With harmonic transition-state theory on optB88-vdW//rev-vdW-DF2, we obtain for Hf(NH)Cl3(a) → HfCl3(a) + NH(a), HfN(100), Hf/N termination (remark: the same calculation in rev-vdW-DF2 missed its lab check on barriers; the program warned about an electronic state; only an estimate, as no saddle converged) a log10 of the backward rate constant in site⁻¹ s⁻¹ at 300 °C and unit coverages of 9.9.